First-principles data

monoclinic ZnCd₂Te₃ (Cc, no. 9) by r²SCAN+rVV10 → hydrogenic donor ionization energy ED 12.2 meV, effective donor Bohr radius aD 56.0 Å, static dielectric constant for point-charge screening 10.5
Na2AgSb (Cmcm) by r²SCAN+rVV10 → hydrogenic donor ionization energy ED 33.7 meV, effective donor Bohr radius aD 13.6 Å, static dielectric constant for point-charge screening 15.4